First-principles data

Calculations on monoclinic ordered Ba1.5Sr1.5Au2Zn2As4 in C2/m with PET-MAD-S 1.6+D3(BJ) (machine-learned potential) yield a polycrystalline shear wave velocity of 2.111 km/s and a Debye temperature from elastic constants of 240.3 K.

Calculations on a rhombohedral V3Mn2Al2(10-11) slab in R-3m (7.0 Å thick) with r2SCAN (remark: doubtful) yield a net magnetization of 0.6 μ_B/atom.

With HSE06, we obtain for a monoclinic LiBeN(0 0 1) slab in P21/c (11.8 Å thick) an ionisation energy of 5.7 eV.

With rev-vdW-DF2, we obtain for a tetragonal ordered Ba0.25Ca0.75Se(1 1 0) slab in P4/mmm (12.2 Å thick) an electron affinity (EA) of 2.5 eV.

With r2SCAN, we obtain for the (001) surface of La5PSe4 in I4/mmm (15.0 Å film) a DOS near EF (about ±0.2 eV) of 0.493 states/eV per atom.

With r2SCAN, we obtain for O replacing C (OC) in hexagonal Nb4ZnAlC2 in P-6m2 (1 of 8 replaced) a unit cell dimension a of 3.121 angstrom, a unit-cell parameter c of 13.78 angstrom, an average of the 6 shortest interatomic distances from the doping site of 2.210 angstrom and a volumetric strain based on volume per atom of -0.443 %.

Calculations on a trigonal Na3Bi(10-11) slab in P-3c1 (10.3 Å thick) with LDA yield an ionisation energy of 3.5 eV.

With HSE06, we obtain for a monoclinic ordered PbS0.2Te0.8(0 1 0) slab in C2/m (4.5 Å thick) a calculated VBM–CBM gap of 1.6 eV.

Calculations on Sn replacing Ge (SnGe) in hexagonal Sc4GeN3 in P63/mmc (16.7% Sn-doped) with GAM yield a DOS near EF (about ±0.4 eV) of 0.210 states/eV per atom.

With PBEsol, we obtain for an orthorhombic ordered Mg0.2Cd0.4Hg0.4S(1 0 0) slab in Imm2 (6.2 Å thick) an electron affinity (EA) of 4.4 eV.

Calculations on orthorhombic Li2SrAsH in Cmcm with SG4 yield a CBM effective mass of 0.73 m_e.

With HSE06, we obtain for Zn replacing As (ZnAs) in orthorhombic Sc2CoAs in Amm2 (1 of 6 replaced) a substitution energy E_sub of 3.1 eV.

With r2SCAN, we obtain for tetragonal BaNiRuGe2 in I-4m2 a unit cell dimension a of 4.053 angstrom, a unit-cell parameter c of 12.67 angstrom, a calculated density of 7.057 g cm⁻³, a mean NN distance of 2.598 angstrom and a minimum interatomic distance of 2.387 angstrom.

Calculations on Ge replacing Si (GeSi) (3-fold site) in monoclinic LaPtSi2 in C2/c (1 of 16 replaced) with r2SCAN yield a substitution energy E_sub of 0.0 eV.

With r2SCAN+D3(BJ)-ATM, we obtain for the (100) surface of CaYSe2F in P4/nmm (4.0 Å film) a surface energy per unit area of 0.6 J/m^2.

With HSE06, we obtain for a rhombohedral In5N2PAs2(11-20) slab in R3m (5.9 Å thick) a calculated VBM–CBM gap of 1.2 eV.

Calculations on Hf replacing Al (HfAl) in CsCl-type CoAl (1 of 16 replaced) with PBEsol yield a DOS near EF (about ±0.4 eV) of 0.548 states/eV per atom.

Calculations on the (100) surface of MnFe2Pt8 in C2/m (13.3 Å film) with PBEsol yield a net magnetization of 1.1 μ_B/atom.

With PBE0, we obtain for Ag2CdHg3Al2S8 in C2 a calculated VBM–CBM gap of 2.2 eV.

Calculations on Sb replacing Te (SbTe) in rhombohedral K3TaSeTe3 in R3m (1 of 12 replaced) with PET-OMat-S (machine-learned potential) yield a substitution energy E_sub of 1.9 eV.

Calculations on tetragonal CuAlTe2 in I-42d with PBEsol yield a c44 of 34.29 GPa, a polycrystalline Poisson's ratio ν (Hill average) of 0.308, a polycrystalline longitudinal elastic wave velocity vl of 4.149 km/s, a polycrystalline shear wave velocity of 2.185 km/s and a Debye temperature from elastic constants of 242.8 K. When it is measured, the Debye temperature is 303 K (chalcopyrite).

Calculations on a neutral S antisite on the Si site (SSi) in monoclinic Ba2SiS4 in P21/m (28-atom cell, μi = μi(pure element)) with r2SCAN yield an E_f of 4.6 eV.

With AM05, we obtain for Ga replacing Te (GaTe) in a sheet of TeSe2 (1 of 16 replaced) (remark: doubtful: it includes the strain energy of another functional's geometry) a substitution energy E_sub of -0.6 eV.

Calculations on Ag substituting for Cu in ScCuGa2 in Cmcm (1 in 8) with r2SCAN yield a DOS near EF (about ±0.4 eV) of 0.372 states/eV per atom.